{"formula": "InAl5As3Sb3", "sg": "P3m1", "xc": "PBEsol", "bulk modulus [GPa]": 59}
{"formula": "Sc3HfZr2Ru6", "sg": "Immm", "xc": "PBEsol", "bulk modulus [GPa]": 185}
{"formula": "ZrAuGa", "sg": "P6_3mc", "xc": "PBEsol", "bulk modulus [GPa]": 137}
{"formula": "BaBeSi", "sg": "Pnma", "xc": "PBEsol", "bulk modulus [GPa]": 41}
{"formula": "AgCuIn4", "sg": "P4/mmm", "xc": "PBEsol", "bulk modulus [GPa]": 64}
{"formula": "In3Al2GaP5Bi", "sg": "Cm", "xc": "PBEsol", "bulk modulus [GPa]": 66}
{"formula": "NiCu3Ag2", "sg": "P-3m1", "xc": "PET-OMat-S (machine-learned potential)", "bulk modulus [GPa]": 126}
{"formula": "NaIr2", "sg": "Fd-3m", "xc": "PBEsol", "bulk modulus [GPa]": 173}
{"formula": "NaZr2BiTe2", "sg": "R-3m", "xc": "PBEsol", "bulk modulus [GPa]": 47}
{"formula": "AlInSi2O7", "sg": "C2", "xc": "SevenNet-l3i5 (machine-learned potential)", "bulk modulus [GPa]": 165}
{"formula": "V3Cr", "sg": "P4/mmm", "xc": "SevenNet-l3i5 (machine-learned potential)", "bulk modulus [GPa]": 205}
{"formula": "ordered EuS0.25Se0.5Te0.25", "sg": "Cmmm", "xc": "PBEsol", "bulk modulus [GPa]": 49}
{"formula": "Ti6AgSn", "sg": "P-6m2", "xc": "PBEsol", "bulk modulus [GPa]": 126}
{"formula": "SrCuInSe3", "sg": "P2_1/m", "xc": "PET-OMAD-S+D3(BJ) (machine-learned potential)", "bulk modulus [GPa]": 51}
{"formula": "ordered Ta0.75Nb0.25Pd2", "sg": "C2/m", "xc": "PET-MAD-S 1.6 (machine-learned potential)", "bulk modulus [GPa]": 194}
{"formula": "ZrTiSi2", "sg": "Amm2", "xc": "HSE06", "bulk modulus [GPa]": 155}